DFT results

At the harmonic transition-state theory on rev-vdW-DF2 level, the reaction HI* → H* + I* on Mo(321) (remark: this method missed its lab check on barriers; the saddle is mainly another motion than the bond's breaking) shows a log10(k_1/s⁻¹), forward step, T = 200 °C of 11.1, a log10(k_1/s⁻¹), forward step, T = 300 °C of 11.3, a log10(k_1/s⁻¹), forward step, T = 400 °C of 11.4, a base-10 logarithm of the per-site reverse rate constant in s⁻¹ at 300 °C and unit coverages of -9.9 and a log₁₀ of the surface reaction probability per collision from the gas phase at 300 °C of 0.0.
According to harmonic transition-state theory on rev-vdW-DF2, the reaction Ir(MeCp)(chd)* → Ir(cyclo[CH2CHCHCHCHCH])(MeCp)* + H* on Ir(111) precovered with 1.2 (MeCp) per nm² (1.61 nm² cell, chd: 1,3-cyclohexadiene) (remark: this method missed its lab check on clean surfaces' barriers; may be too fast, as any rise to the separated fragments isn't counted) has a log10(k_1/s⁻¹), forward step, T = 200 °C of 8.1, a log10(k_1/s⁻¹), forward step, T = 300 °C of 8.8 and a log10(k_1/s⁻¹), forward step, T = 400 °C of 9.3.
According to harmonic transition-state theory on rev-vdW-DF2, surface decomposition of AlH3* to AlH2* + H* on the Al termination of Al3Ta(110) (remark: this method missed its lab check on barriers) has a log10(k_1/s⁻¹), forward step, T = 200 °C of 6.5, a log10(k_1/s⁻¹), forward step, T = 300 °C of 7.8, a log10(k_1/s⁻¹), forward step, T = 400 °C of 8.8 and a log₁₀ of the surface reaction probability per collision from the gas phase at 300 °C of 0.0.
At the harmonic transition-state theory on r2SCAN+rVV10//rev-vdW-DF2 level, CH3C(O)O(ads) → CH2C(O)O(ads) + H(ads) on the Rh(111) surface (remark: the same calculation in rev-vdW-DF2 missed its lab check on barriers; the slab's lower magnetic state isn't used) shows a log10(k_1/s⁻¹), forward step, T = 200 °C of 4.1, a log10(k_1/s⁻¹), forward step, T = 300 °C of 5.5, a log10(k_1/s⁻¹), forward step, T = 400 °C of 6.6 and a base-10 logarithm of the per-site reverse rate constant in s⁻¹ at 300 °C and unit coverages of 7.6.
At the harmonic transition-state theory on r2SCAN+rVV10//rev-vdW-DF2 level, cleavage of hydrogen from surface-bound CH3CCH2, with CH3CCH and H both staying adsorbed, on C54-TiSi2(111) terminated by silicon (remark: the same calculation in rev-vdW-DF2 missed its lab check on barriers) shows a log10(k_1/s⁻¹), forward step, T = 200 °C of 7.1, a log10(k_1/s⁻¹), forward step, T = 300 °C of 8.1, a log10(k_1/s⁻¹), forward step, T = 400 °C of 8.9 and a base-10 logarithm of the per-site reverse rate constant in s⁻¹ at 300 °C and unit coverages of 6.8.
According to harmonic transition-state theory on RPBE//rev-vdW-DF2, the reaction Co(acac)3* + H* → Co(acac)2* + Hacac* on Co/Si-terminated CoSi(100) (Hacac: acetylacetone (enol), acac: acetylacetonate) (remark: the saddle is only one stage's, and another may be higher; DFT didn't follow the whole path) has a base-10 logarithm of the per-site forward rate constant in s⁻¹ at 200 °C and unit coverages of 3.0, a base-10 logarithm of the per-site forward rate constant in s⁻¹ at 300 °C and unit coverages of 4.8, a base-10 logarithm of the per-site forward rate constant in s⁻¹ at 400 °C and unit coverages of 6.1 and a base-10 logarithm of the per-site reverse rate constant in s⁻¹ at 300 °C and unit coverages of -3.0.
According to harmonic transition-state theory on rev-vdW-DF2, SiHF(ads) → SiF(ads) + H(ads) on Ni-terminated δ-Ni2Si(100) (axes b < a < c) (remark: this method missed its lab check on barriers) has a log10(k_1/s⁻¹), forward step, T = 200 °C of 11.3, a log10(k_1/s⁻¹), forward step, T = 300 °C of 11.7, a log10(k_1/s⁻¹), forward step, T = 400 °C of 12.0 and a base-10 logarithm of the per-site reverse rate constant in s⁻¹ at 300 °C and unit coverages of 12.5.
At the harmonic transition-state theory on RPBE//rev-vdW-DF2 level, SiH2OC(CH3)(CHC(CH3)(O))* → acac* + SiH2* on Co(0001) (acac: acetylacetonate) (remark: the saddle has no imaginary mode on a rigid slab; the barrier may be far too high, as the path may not begin at the reactant's lowest pose) shows a log10(k_1/s⁻¹), forward step, T = 200 °C of 3.8, a log10(k_1/s⁻¹), forward step, T = 300 °C of 5.4, a log10(k_1/s⁻¹), forward step, T = 400 °C of 6.5 and a base-10 logarithm of the per-site reverse rate constant in s⁻¹ at 300 °C and unit coverages of 7.3.
At the harmonic transition-state theory on RPBE//rev-vdW-DF2 level, the reaction Ti(NH3)Br4* → Ti(HBr)(NH2)Br3* on N/Ti-terminated TiN(100) (remark: further bonds break past the saddle) shows a log10(k_1/s⁻¹), forward step, T = 200 °C of -1.7, a log10(k_1/s⁻¹), forward step, T = 300 °C of 0.7 and a log10(k_1/s⁻¹), forward step, T = 400 °C of 2.3.
According to harmonic transition-state theory on optB88-vdW//rev-vdW-DF2, the elementary step cyclo[C(C(CH)(CH3))CCHC(CH3)(O)CHCH]* -> cyclo[C(C(C)(CH3))CCHC(CH3)(O)CHCH]* + H* on the Ru(10-11) surface (remark: the same calculation in rev-vdW-DF2 missed its lab check on barriers) has a log10(k_1/s⁻¹), forward step, T = 200 °C of 7.6, a log10(k_1/s⁻¹), forward step, T = 300 °C of 8.6, a log10(k_1/s⁻¹), forward step, T = 400 °C of 9.3 and a base-10 logarithm of the per-site reverse rate constant in s⁻¹ at 300 °C and unit coverages of 6.5.
According to harmonic transition-state theory on rev-vdW-DF2, CH2CHCH(ads) → CHCHCH(ads) + H(ads) on Si-terminated tetragonal MoSi2(112) (remark: this method missed its lab check on barriers) has a log10(k_1/s⁻¹), forward step, T = 200 °C of -0.5, a log10(k_1/s⁻¹), forward step, T = 300 °C of 1.9, a log10(k_1/s⁻¹), forward step, T = 400 °C of 3.6 and a base-10 logarithm of the per-site reverse rate constant in s⁻¹ at 300 °C and unit coverages of 3.6.
According to harmonic transition-state theory on optB88-vdW//rev-vdW-DF2, the reaction Al(N(CH3)2)(iPr-amd)* → Al(N(CH3)2)* + iPr-amd* on Al/Ni-terminated NiAl(110) (iPr-amd: N,N'-diisopropylacetamidinate) (remark: the same calculation in rev-vdW-DF2 missed its lab check on barriers; the saddle has no imaginary mode on a rigid slab; DFT didn't follow the whole path) has a log10(k_1/s⁻¹), forward step, T = 200 °C of -1.5, a log10(k_1/s⁻¹), forward step, T = 300 °C of 1.1, a log10(k_1/s⁻¹), forward step, T = 400 °C of 3.0 and a base-10 logarithm of the per-site reverse rate constant in s⁻¹ at 300 °C and unit coverages of 8.8.
According to harmonic transition-state theory on r2SCAN+rVV10//rev-vdW-DF2, CH3O* dissociation to HCHO* + H* over Si-terminated HfSi(210) (lattice constants b < c < a) (remark: the same calculation in rev-vdW-DF2 missed its lab check on barriers) has a log10(k_1/s⁻¹), forward step, T = 200 °C of -2.3, a log10(k_1/s⁻¹), forward step, T = 300 °C of 0.1, a log10(k_1/s⁻¹), forward step, T = 400 °C of 1.8 and a base-10 logarithm of the per-site reverse rate constant in s⁻¹ at 300 °C and unit coverages of 5.2.
According to harmonic transition-state theory on optB88-vdW//rev-vdW-DF2, the reaction NbH3(Cp)* → NbH2(Cp)* + H* on Si-terminated NbSi2(10-12) (remark: the same calculation in rev-vdW-DF2 missed its lab check on barriers; the surface itself rearranges) has a log10(k_1/s⁻¹), forward step, T = 200 °C of 10.4, a log10(k_1/s⁻¹), forward step, T = 300 °C of 10.9, a log10(k_1/s⁻¹), forward step, T = 400 °C of 11.3 and a base-10 logarithm of the per-site reverse rate constant in s⁻¹ at 300 °C and unit coverages of 5.6.
According to harmonic transition-state theory on optB88-vdW//rev-vdW-DF2, the reaction CH3C* → CH2C* + H* on Pt(111) (remark: the same calculation in rev-vdW-DF2 missed its lab check on barriers) has a log10(k_1/s⁻¹), forward step, T = 200 °C of 0.9, a log10(k_1/s⁻¹), forward step, T = 300 °C of 3.0, a log10(k_1/s⁻¹), forward step, T = 400 °C of 4.5 and a base-10 logarithm of the per-site reverse rate constant in s⁻¹ at 300 °C and unit coverages of 6.3.
At the harmonic transition-state theory on r2SCAN+rVV10//rev-vdW-DF2 level, the reaction CH2C(CH2)N* → CH2C(CH)N* + H* on Si-terminated TaSi2(10-12) (remark: the same calculation in rev-vdW-DF2 missed its lab check on barriers; the surface itself rearranges) shows a log10(k_1/s⁻¹), forward step, T = 200 °C of 3.8, a log10(k_1/s⁻¹), forward step, T = 300 °C of 5.4, a log10(k_1/s⁻¹), forward step, T = 400 °C of 6.6 and a base-10 logarithm of the per-site reverse rate constant in s⁻¹ at 300 °C and unit coverages of 4.9.
At the harmonic transition-state theory on RPBE//rev-vdW-DF2 level, the surface reaction Ta(NH3)Cl3(ads) → Ta(HCl)(NH2)Cl2(ads) on N-terminated ε-TaN(10-11) shows a log10(k_1/s⁻¹), forward step, T = 200 °C of -9.5, a log10(k_1/s⁻¹), forward step, T = 300 °C of -5.8, a log10(k_1/s⁻¹), forward step, T = 400 °C of -3.1 and a 300 °C reverse rate constant, log10(k/s⁻¹) of 4.9.
According to harmonic transition-state theory on optB88-vdW//rev-vdW-DF2, the reaction Al(CH3CH(CH2)CH3)3I* + Cu* → Al(CH3CH(CH2)CH3)2I* + Cu(CH3CH(CH2)CH3)* on Al-terminated θ-CuAl2(001) (remark: the same calculation in rev-vdW-DF2 missed its lab check on barriers; the surface itself rearranges; the saddle is only one stage's, and another may be higher; DFT didn't follow the whole path; the saddle is mainly another motion than the bond's breaking) has a base-10 logarithm of the per-site forward rate constant in s⁻¹ at 200 °C and unit coverages of 6.7, a base-10 logarithm of the per-site forward rate constant in s⁻¹ at 300 °C and unit coverages of 7.7 and a base-10 logarithm of the per-site forward rate constant in s⁻¹ at 400 °C and unit coverages of 8.5.
At the harmonic transition-state theory on rev-vdW-DF2 level, the reaction CH2NC* → CH2* + CN* on Ni/Si-terminated NiSi(111) (remark: this method missed its lab check on barriers; the surface itself rearranges) shows a log10(k_1/s⁻¹), forward step, T = 200 °C of -1.5, a log10(k_1/s⁻¹), forward step, T = 300 °C of 1.2, a log10(k_1/s⁻¹), forward step, T = 400 °C of 3.1 and a base-10 logarithm of the per-site reverse rate constant in s⁻¹ at 300 °C and unit coverages of -2.0.
At the harmonic transition-state theory on r2SCAN+rVV10//rev-vdW-DF2 level, NH3* dissociation to NH2* + H* on Si-terminated RhSi(011), a MnP-type structure indexed with b < a < c (remark: the same calculation in rev-vdW-DF2 missed its lab check on barriers) shows a log10(k_1/s⁻¹), forward step, T = 200 °C of 5.1, a log10(k_1/s⁻¹), forward step, T = 300 °C of 6.3, a log10(k_1/s⁻¹), forward step, T = 400 °C of 7.3, a base-10 logarithm of the per-site reverse rate constant in s⁻¹ at 300 °C and unit coverages of 4.7 and a log₁₀ of the surface reaction probability per collision from the gas phase at 300 °C of 0.0.
At the harmonic transition-state theory on r2SCAN+rVV10//rev-vdW-DF2 level, the surface dissociation step Al(CH2CHCH2)I2* + * → Al(CH2CHCH2)I* + I* on Al/Ir-terminated IrAl(110) (remark: the same calculation in rev-vdW-DF2 missed its lab check on barriers) shows a log10(k_1/s⁻¹), forward step, T = 200 °C of 9.9, a log10(k_1/s⁻¹), forward step, T = 300 °C of 10.3, a log10(k_1/s⁻¹), forward step, T = 400 °C of 10.5, a base-10 logarithm of the per-site reverse rate constant in s⁻¹ at 300 °C and unit coverages of 9.5 and a log₁₀ of the surface reaction probability per collision from the gas phase at 300 °C of 0.0.
At the harmonic transition-state theory on rev-vdW-DF2 level, the surface reaction CH2NC_ads → CH2_ads + CN_ads over Cu(111) (remark: this method missed its lab check on barriers) shows a log10(k_1/s⁻¹), forward step, T = 200 °C of 0.8, a log10(k_1/s⁻¹), forward step, T = 300 °C of 2.9, a log10(k_1/s⁻¹), forward step, T = 400 °C of 4.4 and a base-10 logarithm of the per-site reverse rate constant in s⁻¹ at 300 °C and unit coverages of 4.2.